Calculated properties

TaNb7 [Immm]; DFT (PBEsol); calculated VBM–CBM gap: 0.00 eV
fcc In; WC; calculated VBM–CBM gap: 0.00 eV; vs measured: In (phase not stated): band gap 0 eV (a metal, no gap)